Computed values

| crystal | space group | system | theory | remark | result |
|---|---|---|---|---|---|
| NiPd₃In₈ | Pm3̄m, no. 221 | - | r²SCAN | doubtful | DOS within ~0.4 eV of E_F 0.344 states/eV per atom |
| Ti₂AgAl₃ | P2/m, no. 10 | - | HSE | - | DOS within ~0.4 eV of E_F 0.320 states/eV per atom |
| SrCu₂O₃ | Pmmn, no. 59 | uniaxial strain ∥ [001]: -1.5%, transverse dimensions constant | HSE12s | - | DOS within ~0.4 eV of E_F 0.239 states/eV per atom; strain energy 1.099 meV atom⁻¹; uniaxial stress σ (positive in tension) -1.786 GPa |
| Zr₂TiMo₃N₆ | P312, no. 149 | - | r2SCAN+SOC | - | DOS within ~0.4 eV of E_F 0.333 states/eV per atom |
| La₃YRh₄ | Cm, no. 8 | - | GGA-PBEsol | - | DOS within ~0.4 eV of E_F 0.488 states/eV per atom; Voigt–Reuss–Hill shear modulus 22.29 GPa; modulus of elasticity (Hill average) 61.77 GPa; Γ-point frequency of the computational cell's topmost phonon branch 152.2 cm⁻¹; ΔE_mix vs. Cmcm LaRh and Cmcm YRh 5.003 meV atom⁻¹; Poisson's ratio (Hill) 0.386 |
| Ti5Pb | P2/m | - | r2SCAN+SOC | - | DOS within ~0.4 eV of E_F 1.131 states/eV per atom |
| Sr₄IrRu | P4/mmm, no. 123 | - | OFR2 | - | DOS within ~0.4 eV of E_F 0.810 states/eV per atom |
| Y₃Sb₂Se | C2/m, no. 12 | - | HSE | - | DOS within ~0.4 eV of E_F 0.271 states/eV per atom |
| Sc₄Nb₄Sn₃Ge | I4mm, no. 107 | - | WC | - | DOS within ~0.4 eV of E_F 0.807 states/eV per atom |
| ordered Sn₀.₅Ge₀.₅Te | Pm, no. 6 | - | r²SCAN | - | DOS within ~0.4 eV of E_F 0.114 states/eV per atom |
| ZrTi₅O₆ | P6̄2m, no. 189 | - | LDA | - | DOS within ~0.4 eV of E_F 0.311 states/eV per atom |
| Rb₂KPdF₆ | I4/m, no. 87 | - | r²SCAN | - | DOS within ~0.4 eV of E_F 0.286 states/eV per atom |